Crystal	Case	Theory	Remark	¹¹⁵In nuclear quadrupole coupling constant (C_Q) [MHz]
a-InGaZnO₄ (low density, 5.53 g/cc)	In atom (bonded to 6 O; 3.99 Å from the defect) at an O vacancy holding two H (charge 0; as two H on metals; the missing O was bonded to 1 In and 2 Ga; nearest metals Ga at 1.6 Å, In at 2.2 Å, Ga at 2.5 Å, Zn at 2.9 Å and Ga at 3.6 Å)	HSE06 on r2SCAN geometries	such values missed their lab check, which had only other elements; a learned potential made the glass	226